Task: estimate the r2SCAN result for a Zn atom (bonded to 3 O; to 5 O without the defect; 3.62 Å from the defect) at an O vacancy holding two H (charge +2; as one H on metal and a hydroxyl; the missing O was bonded to 2 Ga and 1 Zn; nearest metals Ga at 1.7 Å, Zn at 2.0 Å, Ga at 2.9 Å, Zn at 3.0 Å and Ga at 3.3 Å) in gallium zinc oxide (amorphous, 1 Ga per 5 Zn) (remark: such values missed their lab check; a learned potential made the glass; the sign means little, as η is near 1).
Answer: ⁶⁷Zn NQCC (C_Q) -46.2 MHz and EFG tensor asymmetry 0.92